Computed values

Calculations on the band of the Si-O stretch of OH bonded to Mg and Si (3 modes per cell) at the reacting site after the step Mg-O-H* + HfCl4 → Mg-O-HfCl3* + HCl (earlier: MgCp2 binds at O-H and loses Cp as CpH, then H2O replaces the grafted group's Cp with OH, releasing CpH) on α-cristobalite SiO2(101) surface with 4.9 single silanol groups per nm² (1.6 nm² per periodic cell) with r2SCAN+rVV10 (remark: not checked against measurements; the product may have lower forms) yield an infrared intensity (per cell, field normal to the surface) of 290 km/mol.